Crystal  Case  Functional  Remark  Result
a-InGaZnO (In:Ga:Zn = 1:1:2)  O atom (bonded to 1 In, 1 Ga and 1 Zn; 2.91 Å from the defect) at an O vacancy holding one H (charge -1; as H on metal; the missing O was bonded to 1 In, 1 Ga and 1 Zn; nearest metals Ga at 1.7 Å, In at 2.2 Å, Zn at 2.4 Å, Zn at 3.1 Å and Zn at 3.2 Å)  HSE06 on r2SCAN geometries  such values missed their lab check; a learned potential made the glass; it may ionize in a larger cell; metals trap two of the electrons, and in HSE06 such forms are almost never as stable as charge +1  ¹⁷O QCC (C_Q) 5.78 MHz
amorphous In-Zn-O with In:Zn = 5:1  O atom (bonded to 4 In; 3.47 Å from the defect) at an O vacancy with one H 2.1 Å away (charge -1; as H on metal; the missing O was bonded to 3 In; the metals nearest to the vacant site are In at 1.7 Å, In at 1.8 Å, In at 2.2 Å, In at 3.6 Å and In at 3.9 Å)  LAK on r2SCAN geometries  such values missed their lab check; a learned potential made the glass; the structure isn't a minimum in HSE06; metals trap two of the electrons, and in HSE06 such forms are almost never as stable as charge +1  ¹⁷O QCC (C_Q) 3.33 MHz
amorphous In-Ga-Zn oxide (In:Ga:Zn = 2:3:1)  O atom (bonded to 2 In and 2 Ga at 1.89 to 2.52 Å), defect-free, quenched sample 8  HSE06 on r2SCAN geometries  such values missed their lab check; a learned potential made the glass  ¹⁷O QCC (C_Q) 3.68 MHz
amorphous In-Ga-O with In:Ga = 1:5  O atom (bonded to 3 Ga; 2.67 Å from the defect) at an O vacancy (charge +2; the missing O was bonded to 3 Ga; nearest metals Ga at 2.1 Å, Ga at 2.5 Å, Ga at 2.8 Å, Ga at 3.1 Å and Ga at 3.2 Å)  HSE06 on r2SCAN geometries  such values missed their lab check; a learned potential made the glass  ¹⁷O QCC (C_Q) 6.00 MHz
Ga2O3 in the amorphous state  O atom (bonded to 3 Ga; 2.86 Å from the defect) (the lower in coupling of 2 such) at interstitial H (charge +1; as a hydroxyl; nearest metals Ga at 2.5 Å, Ga at 2.5 Å, Ga at 2.8 Å, Ga at 2.9 Å and Ga at 3.2 Å)  DFT (r2SCAN)  such values missed their lab check; a learned potential made the glass; includes a lasting rearrangement of the glass  ¹⁷O QCC (C_Q) 5.18 MHz; quadrupolar asymmetry parameter η_Q 0.78
amorphous In-Zn-O with In:Zn = 1:1  O atom (bonded to 4 Zn; 3.74 Å from the defect) at interstitial H (charge -1; as a hydroxyl; nearest metals Zn at 2.3 Å, In at 2.5 Å, Zn at 2.5 Å, Zn at 2.7 Å and In at 3.0 Å)  LAK on r2SCAN geometries  such values missed their lab check; a learned potential made the glass; it may ionize in a larger cell; metals trap two of the electrons, and in HSE06 such forms are almost never as stable as charge +1; includes a lasting rearrangement of the glass  ¹⁷O QCC (C_Q) -2.35 MHz
a-InGaZnO (In:Ga:Zn = 4:1:1)  O atom (bonded to 2 In and 1 Ga; 3.68 Å from the defect) at interstitial H (charge -1; as a hydroxyl; nearest metals Zn at 2.4 Å, In at 2.6 Å, In at 2.7 Å, In at 3.0 Å and In at 3.3 Å)  DFT (r2SCAN)  such values missed their lab check; a learned potential made the glass; metals trap two of the electrons, and in HSE06 such forms are almost never as stable as charge +1; includes a lasting rearrangement of the glass  ¹⁷O QCC (C_Q) 4.35 MHz; quadrupolar asymmetry parameter η_Q 0.39
a-InGaZnO (In:Ga:Zn = 3:2:1)  O atom (bonded to 2 In and 2 Ga; to 2 In and 1 Ga without the defect; 2.50 Å from the defect) at an O vacancy holding one H (charge -1; as H on metal; the missing O was bonded to 1 In, 1 Ga and 1 Zn; nearest metals In at 1.9 Å, Ga at 2.0 Å, Zn at 2.4 Å, In at 2.5 Å and Ga at 3.0 Å)  DFT (r2SCAN)  such values missed their lab check; a learned potential made the glass; it may ionize in a larger cell; metals trap two of the electrons, and in HSE06 such forms are almost never as stable as charge +1; includes a lasting rearrangement of the glass  ¹⁷O QCC (C_Q) -1.81 MHz; quadrupolar asymmetry parameter η_Q 0.17
amorphous In-Zn oxide (In:Zn = 1:3)  O atom (bonded to 4 Zn; 3.19 Å from the defect) at an O vacancy (charge 0; the missing O was bonded to 1 In and 3 Zn; nearest metals In at 1.7 Å, Zn at 1.8 Å, Zn at 2.1 Å, Zn at 2.5 Å and In at 3.3 Å)  LAK on r2SCAN geometries  such values missed their lab check; a learned potential made the glass; it may ionize in a larger cell  ¹⁷O QCC (C_Q) -1.74 MHz
amorphous Ga-Zn-O with Ga:Zn = 1:2  O atom (bonded to 1 Ga and 2 Zn; to 1 Ga and 3 Zn without the defect; 1.58 Å from the defect) at an O vacancy holding two H (charge +2; as one H on metal and a hydroxyl; the missing O was bonded to 1 Ga and 3 Zn; nearest metals Zn at 1.7 Å, Zn at 2.0 Å, Zn at 2.9 Å, Ga at 3.0 Å and Zn at 3.1 Å)  LAK on r2SCAN geometries  such values missed their lab check; a learned potential made the glass; includes a lasting rearrangement of the glass  ¹⁷O QCC (C_Q) -2.80 MHz
amorphous Ga-Zn-O with Ga:Zn = 5:1  O atom (bonded to 3 Ga; 3.86 Å from the defect) (the higher in coupling of 2 such) at an O vacancy (charge 0; the missing O was bonded to 3 Ga; nearest metals Ga at 1.5 Å, Ga at 1.7 Å, Ga at 2.9 Å, Ga at 3.0 Å and Zn at 3.5 Å)  LAK on r2SCAN geometries  such values missed their lab check; a learned potential made the glass  ¹⁷O QCC (C_Q) 5.13 MHz
amorphous In-Ga-O with In:Ga = 2:1  O atom (bonded to 3 In; 3.76 Å from the defect) at interstitial H (charge +1; as a hydroxyl; nearest metals In at 2.5 Å, In at 2.5 Å, In at 2.8 Å, In at 3.0 Å and In at 3.1 Å)  HSE06 on r2SCAN geometries  such values missed their lab check; a learned potential made the glass  ¹⁷O QCC (C_Q) 5.95 MHz
amorphous Ga-Zn-O with Ga:Zn = 1:5  O atom (bonded to 4 Zn; 3.51 Å from the defect) at interstitial H (charge -1; as a hydroxyl; nearest metals Ga at 2.2 Å, Ga at 2.5 Å, Zn at 2.6 Å, Zn at 2.6 Å and Zn at 2.9 Å)  LAK on r2SCAN geometries  such values missed their lab check; a learned potential made the glass; it may ionize in a larger cell; metals trap two of the electrons, and in HSE06 such forms are almost never as stable as charge +1  ¹⁷O QCC (C_Q) -2.89 MHz
a-InGaZnO (In:Ga:Zn = 5:1:6)  O atom (bonded to 2 In and 1 Zn; 3.27 Å from the defect) at interstitial H (charge -1; as a hydroxyl; nearest metals Zn at 2.4 Å, Zn at 2.4 Å, In at 2.6 Å, In at 2.7 Å and Ga at 3.1 Å)  DFT (r2SCAN)  such values missed their lab check; a learned potential made the glass; it may ionize in a larger cell; metals trap two of the electrons, and in HSE06 such forms are almost never as stable as charge +1; the sign means little, as η is near 1  ¹⁷O QCC (C_Q) 3.76 MHz; quadrupolar asymmetry parameter η_Q 0.95
amorphous In-Ga-O with In:Ga = 1:1  O atom (bonded to 3 In and 1 Ga; 3.75 Å from the defect) at an O vacancy with one H 3.4 Å away (charge -1; as H on metal; the missing O was bonded to 3 In and 1 Ga; the metals nearest to the vacant site are In at 1.5 Å, In at 2.0 Å, Ga at 2.2 Å, In at 3.3 Å and Ga at 3.6 Å)  HSE06 on r2SCAN geometries  such values missed their lab check; a learned potential made the glass; metals trap two of the electrons, and in HSE06 such forms are almost never as stable as charge +1; the sign means little, as η is near 1  ¹⁷O QCC (C_Q) 1.75 MHz
a-InGaZnO (In:Ga:Zn = 1:2:1)  O atom (bonded to 4 In; 2.93 Å from the defect) at an O vacancy with one H 3.9 Å away (charge -1; as H on metal; the missing O was bonded to 1 In, 2 Ga and 1 Zn; the metals nearest to the vacant site are Ga at 1.8 Å, In at 2.0 Å, In at 2.2 Å, Zn at 2.5 Å and In at 3.2 Å)  LAK on r2SCAN geometries  such values missed their lab check; a learned potential made the glass; the structure isn't a minimum in HSE06; metals trap two of the electrons, and in HSE06 such forms are almost never as stable as charge +1  ¹⁷O QCC (C_Q) 2.21 MHz
amorphous In-Zn-O with In:Zn = 1:2  O atom (bonded to 1 In and 3 Zn; 3.66 Å from the defect) at an O vacancy (charge +2; the missing O was bonded to 2 In and 2 Zn; nearest metals Zn at 2.2 Å, In at 2.5 Å, Zn at 2.6 Å, In at 2.6 Å and Zn at 3.3 Å)  LAK on r2SCAN geometries  such values missed their lab check; a learned potential made the glass  ¹⁷O QCC (C_Q) 1.76 MHz
amorphous In-Zn-O with In:Zn = 2:1  O atom (bonded to 4 In; 3.13 Å from the defect) at an O vacancy (charge 0; the missing O was bonded to 3 In; nearest metals In at 1.3 Å, In at 1.7 Å, In at 3.4 Å, Zn at 3.5 Å and In at 3.5 Å)  LAK on r2SCAN geometries  such values missed their lab check; a learned potential made the glass; the structure isn't a minimum in HSE06; it may ionize in a larger cell; includes a lasting rearrangement of the glass  ¹⁷O QCC (C_Q) 2.36 MHz
amorphous In-Ga oxide (In:Ga = 1:2)  O atom (bonded to 2 In and 1 Ga; 3.93 Å from the defect) at interstitial H (charge +1; as a hydroxyl; nearest metals Ga at 2.3 Å, In at 2.7 Å, Ga at 3.1 Å, In at 3.3 Å and Ga at 3.3 Å)  DFT (r2SCAN)  such values missed their lab check; a learned potential made the glass  ¹⁷O QCC (C_Q) 4.78 MHz; quadrupolar asymmetry parameter η_Q 0.45
amorphous Ga-Zn oxide (Ga:Zn = 2:1)  O atom (bonded to 2 Ga and 1 Zn; 1.65 Å from the defect) at interstitial H (charge -1; as a hydroxyl; nearest metals Ga at 2.5 Å, Zn at 2.5 Å, Ga at 2.5 Å, Ga at 2.7 Å and Ga at 2.8 Å)  HSE06 on r2SCAN geometries  such values missed their lab check; a learned potential made the glass; metals trap two of the electrons  ¹⁷O QCC (C_Q) -4.46 MHz
amorphous InGaZnO4 (cooled at 3 K/ps)  O atom (bonded to 2 In and 2 Ga; 3.71 Å from the defect) at an O vacancy holding one H (charge -1; as H on metal; the missing O was bonded to 3 Ga; nearest metals Ga at 1.7 Å, Ga at 2.0 Å, Ga at 2.2 Å, Ga at 3.0 Å and Zn at 3.3 Å)  DFT (r2SCAN)  such values missed their lab check; a learned potential made the glass; metals trap two of the electrons, and in HSE06 such forms are almost never as stable as charge +1  ¹⁷O QCC (C_Q) 3.12 MHz; quadrupolar asymmetry parameter η_Q 0.27
amorphous In-Ga-Zn oxide (In:Ga:Zn = 1:4:1)  O atom (bonded to 1 In and 2 Zn; 3.63 Å from the defect) at an O vacancy holding two H (charge +2; as one H on metal and a hydroxyl; the missing O was bonded to 1 In, 1 Ga and 1 Zn; nearest metals Ga at 2.1 Å, Zn at 2.2 Å, In at 2.7 Å, Ga at 2.8 Å and Zn at 3.1 Å)  HSE06 on r2SCAN geometries  such values missed their lab check; a learned potential made the glass  ¹⁷O QCC (C_Q) 5.73 MHz
amorphous In-Ga-Zn oxide (In:Ga:Zn = 3:1:1)  O atom (bonded to 2 In and 1 Zn; 3.66 Å from the defect) at an O vacancy holding one H (charge -1; as H on metal; the missing O was bonded to 3 In and 1 Zn; nearest metals In at 2.0 Å, Zn at 2.2 Å, In at 2.3 Å, In at 2.3 Å and Ga at 3.0 Å)  HSE06 on r2SCAN geometries  such values missed their lab check; a learned potential made the glass; it may ionize in a larger cell; metals trap two of the electrons, and in HSE06 such forms are almost never as stable as charge +1; includes a lasting rearrangement of the glass  ¹⁷O QCC (C_Q) 6.25 MHz
amorphous In-Ga-O with In:Ga = 3:1  O atom (bonded to 3 In and 1 Ga at 1.98 to 2.18 Å), defect-free, melt-quenched sample 8  HSE06 on r2SCAN geometries  such values missed their lab check; a learned potential made the glass  ¹⁷O QCC (C_Q) -1.05 MHz
a-InGaZnO (In:Ga:Zn = 3:1:2)  O atom (bonded to 3 In and 1 Zn; 3.94 Å from the defect) at an O vacancy holding two H (charge 0; as two H on metals; the missing O was bonded to 2 In, 1 Ga and 1 Zn; nearest metals In at 2.0 Å, In at 2.2 Å, Ga at 2.3 Å, Zn at 2.8 Å and Ga at 3.3 Å)  HSE06 on r2SCAN geometries  such values missed their lab check; a learned potential made the glass; includes a lasting rearrangement of the glass  ¹⁷O QCC (C_Q) 1.54 MHz
In2O3 in the amorphous state  O atom (bonded to 4 In; 3.15 Å from the defect) at interstitial H (charge -1; as a hydroxyl; nearest metals In at 2.4 Å, In at 2.6 Å, In at 2.6 Å, In at 2.9 Å and In at 2.9 Å)  HSE06 on r2SCAN geometries  such values missed their lab check; a learned potential made the glass; it may ionize in a larger cell; metals trap two of the electrons, and in HSE06 such forms are almost never as stable as charge +1; includes a lasting rearrangement of the glass  ¹⁷O QCC (C_Q) -2.58 MHz
a-InGaZnO (In:Ga:Zn = 1:1:4)  O atom (bonded to 1 Ga and 2 Zn; 3.03 Å from the defect) at an O vacancy (charge 0; the missing O was bonded to 1 In and 2 Zn; nearest metals Zn at 1.6 Å, Zn at 1.7 Å, In at 1.8 Å, Zn at 2.8 Å and In at 3.0 Å)  HSE06 on r2SCAN geometries  such values missed their lab check; a learned potential made the glass  ¹⁷O QCC (C_Q) 4.54 MHz
amorphous Ga-Zn oxide (Ga:Zn = 1:1)  O atom (bonded to 1 Ga and 3 Zn; 3.15 Å from the defect) at an O vacancy (charge 0; the missing O was bonded to 3 Ga; nearest metals Ga at 1.5 Å, Ga at 1.9 Å, Ga at 2.1 Å, Zn at 3.2 Å and Zn at 3.6 Å)  DFT (r2SCAN)  such values missed their lab check; a learned potential made the glass; includes a lasting rearrangement of the glass; the sign means little, as η is near 1  ¹⁷O QCC (C_Q) -2.01 MHz; quadrupolar asymmetry parameter η_Q 0.95
amorphous In-Zn-O with In:Zn = 1:5  O atom (bonded to 4 Zn; 3.97 Å from the defect) at interstitial H (charge +1; as a hydroxyl; nearest metals Zn at 2.4 Å, Zn at 2.4 Å, Zn at 2.6 Å, Zn at 2.6 Å and In at 2.7 Å)  DFT (r2SCAN)  such values missed their lab check; a learned potential made the glass  ¹⁷O QCC (C_Q) 1.52 MHz; quadrupolar asymmetry parameter η_Q 0.33
amorphous In-Ga-Zn oxide (In:Ga:Zn = 1:3:6)  O atom (bonded to 2 Ga and 1 Zn; 3.44 Å from the defect) at an O vacancy holding one H (charge -1; as H on metal; the missing O was bonded to 1 Ga and 3 Zn; nearest metals Ga at 1.8 Å, Zn at 2.0 Å, Zn at 2.0 Å, Zn at 2.6 Å and In at 3.3 Å)  LAK on r2SCAN geometries  such values missed their lab check; a learned potential made the glass; it may ionize in a larger cell; metals trap two of the electrons, and in HSE06 such forms are almost never as stable as charge +1  ¹⁷O QCC (C_Q) 4.49 MHz
amorphous In-Ga-Zn oxide (In:Ga:Zn = 2:1:3)  O atom (bonded to 3 In and 1 Zn; 3.21 Å from the defect) at an O vacancy holding one H (charge -1; as H on metal; the missing O was bonded to 2 In, 1 Ga and 1 Zn; nearest metals In at 2.0 Å, In at 2.2 Å, Zn at 2.5 Å, Ga at 3.0 Å and Zn at 3.1 Å)  DFT (r2SCAN)  such values missed their lab check; a learned potential made the glass; metals trap two of the electrons, and in HSE06 such forms are almost never as stable as charge +1  ¹⁷O QCC (C_Q) 2.78 MHz; quadrupolar asymmetry parameter η_Q 0.77
amorphous In-Ga-Zn oxide (In:Ga:Zn = 5:1:3)  O atom (bonded to 1 In, 1 Ga and 1 Zn; to 2 In, 1 Ga and 1 Zn without the defect; 2.83 Å from the defect) at interstitial H (charge -1; as a hydroxyl; nearest metals Zn at 2.3 Å, In at 2.6 Å, Ga at 2.8 Å, In at 2.9 Å and Zn at 3.0 Å)  LAK on r2SCAN geometries  such values missed their lab check; a learned potential made the glass; it may ionize in a larger cell; metals trap two of the electrons, and in HSE06 such forms are almost never as stable as charge +1  ¹⁷O QCC (C_Q) 4.98 MHz